* GaSrSi(11-20) surface [P-6m2, #187], t_film = 4.2 Å: HSE12s (remark: doubtful) density of states N(E) averaged over approximately EF ± 0.2 eV 0.848 states/eV per atom
* AgSbS2 [Pnma]: PBEsol directionally averaged hole effective mass (harmonic mean) 1.643 m_e
* LaPtGe2 [P21/m], Sn substituting for Ge (3-fold site), 1 in 16: PBEsol density of states N(E) averaged over approximately EF ± 0.4 eV 0.393 states/eV per atom
* CrPd3Cu3 [P63/m]: PBEsol (remark: not the ground state) mean atomic volume 13.1 Å3/atom
* WNi2Fe [P4/mmm, #123]: r²SCAN unit cell dimension a 3.499 Å, lattice constant c 3.758 Å
* In2Ni8P [P4/mmm, #123], arsenic-for-phosphorus substitution, substitution level 1/4: r²SCAN density of states N(E) averaged over approximately EF ± 0.4 eV 0.800 states/eV per atom
* Co2Pt3NiAu2 [P-1]: MACE-MPA-0 (machine-learned potential) mean atomic volume 14.7 Å3/atom
* Ca2MgZn4Ge3 [P-4m2], neutral Ca vacancy, 30-atom cell, from the pure elements: r²SCAN formation energy E_f 2.81 eV